Calculated properties

LaCuTeS (P21/c), at T = 300 K by r²SCAN → median mean free path (MFP) of heat-conducting phonons 28 nm, median group velocity of heat-carrying phonons 2.0 km/s, median relaxation time of heat-carrying phonons 13 ps
half-Heusler VCoSn (F-43m), at 300 K by r²SCAN → median mean free path (MFP) of heat-conducting phonons 47 nm, median group velocity of heat-carrying phonons 2.8 km/s, median relaxation time of heat-carrying phonons 16 ps